Simulation summary

At the PBE0-D3(BJ)//ωB97X-D3(BJ) level, the formation of the CO⁺/W(CO)₂⁻ ion pair in electron collisions with free W(CO)₃ molecules (remark: not checked against measurements) shows a thermochemical reaction threshold ΔE(0 K) of 15.35 eV.
At the HSE06 level, wurtzite Al0.75Sc0.25N with Gd on 8.33% of the cation sites (stress-free, one quasi-random Al32Sc12Gd4N48 cell) (remark: not checked against measurements) shows an a of 3.287 Å and a c-axis length of 5.049 Å.